Calculated properties

formula & space group & method & calculated widest band gap in the vicinity of the Fermi level [eV] & calculated energy of the lowest unoccupied state relative to the highest occupied state [eV] \\
\hline
AuKRbSb & P2$_1$/m, monoclinic & DFT (LDA) & 0.817 & 0.817 \\